DFT results

When a Ga atom (with a share of the trapped electrons; neighbours O at 1.84, 1.89 and 1.92 Å; nearest metal In at 2.62 Å; 3.68 Å from the defect) at interstitial H (charge -1; as a hydroxyl; nearest metals Ga at 2.4 Å, Zn at 2.5 Å, In at 2.5 Å, Zn at 3.0 Å and In at 3.0 Å) in reduced-density amorphous InGaZnO4 (ρ = 4.75 g cm⁻³) is calculated with HSE06 on r²SCAN geometries (remark: such values missed their lab check; a learned potential made the glass; it may ionize in a larger cell; metals trap two of the electrons, and in HSE06 such forms are almost never as stable as charge +1), the quadrupole interaction constant C_Q of the ⁷¹Ga nucleus is 18.4 MHz and the EFG asymmetry parameter η is 0.52.
When the reaction HfCp(NMe2)3 → C11H22HfN3* + H* (by C-H scission; HfCp(NMe2)3 = (cyclopentadienyl)tris(dimethylamido)hafnium) at a full inhibitor layer of methanethiol (bound by MeSH → CH3S* + ½ H2; 6.1 per nm²) on clean Cu(111) surface (1.48 nm² periodic slab, gas held at 10 Pa) is calculated with transition-state theory on rev-vdW-DF2//r²SCAN+rVV10 (remark: not checked against measurements; the inhibitors move aside, over an unknown barrier; with estimated vibrations), the Arrhenius parameter E_a for the rate constant from the adsorbed state at 250 °C is 2.05 eV, the log10 of the rate constant from the adsorbed state in s⁻¹ at 250 °C is -7.0 and the log10 of the reaction probability per impingement at T = 250 °C is -21.1.
We ran PBEsol with a finer k-mesh on r²SCAN+rVV10 geometries on a w-Al0.86Sc0.14N(0001) capacitor (Cu(111) electrodes, shorted, V = 0) (t_FE = 8 cation layers, ordered alloy (minority-cation zigzag chains), Cu (fcc) strained to the FE, abrupt interfaces, single domain) (remark: the same calculation in r2SCAN+rVV10 missed its lab check; includes any change in the interface's bonding) and found that its change in electron Schottky barrier height on polarization reversal (P away from minus toward the electrode) is 0.10 eV.
We ran RPBE//rev-vdW-DF2 on the reaction MoO2Br2(g) + 3/2 N2H4(g) → Mo(s) + 3/2 N2(g) + 2 HBr(g) + 2 H2O(g) (remark: this method missed its lab check, putting depositions too far uphill) and found that its reaction energy (electronic) is 0.27 eV, its Gibbs reaction energy at 200 °C, all gases at 1 bar each is -2.04 eV, its Gibbs reaction energy at 300 °C, all gases at 1 bar each is -2.45 eV and its Gibbs reaction energy at 400 °C, all gases at 1 bar each is -2.85 eV.